B<sub>2</sub>CuO<sub>6</sub>Pb<sub>2</sub> (#12) by r²SCAN+rVV10 => energy of formation -1.8 eV per atom
Br<sub>5</sub>IMoY (#22) by r²SCAN+rVV10 => energy of formation -1.3 eV per atom
Mg(OH)<sub>2</sub>·H<sub>2</sub>O (#1) by r²SCAN+D3 => energy of formation -1.5 eV per atom
Hg<sub>3</sub>O<sub>8</sub>V<sub>2</sub> (#166) by r2SCAN meta-GGA => energy of formation -1.5 eV per atom
FeK<sub>3</sub>O<sub>9</sub>Te<sub>2</sub> (#2) by r2SCAN meta-GGA => energy of formation -1.5 eV per atom
Na2FeTeO6 (P21/c) by r2SCAN meta-GGA => energy of formation -1.4 eV per atom
BaN<sub>4</sub>SnZn<sub>3</sub> (#8) by r2SCAN meta-GGA => energy of formation -0.3 eV per atom
WMoNi2Si2 (Cmc21) by r2SCAN meta-GGA => energy of formation -0.5 eV per atom
LaCoZn2 (Cmcm) by DFT (PBE) => energy of formation -0.3 eV per atom
F<sub>6</sub>LiNiV (#102) by r2SCAN meta-GGA => energy of formation -2.9 eV per atom
F<sub>6</sub>InPa (#84) by r2SCAN meta-GGA => energy of formation -3.5 eV per atom
AlCr (#221) by r2SCAN meta-GGA => energy of formation -0.2 eV per atom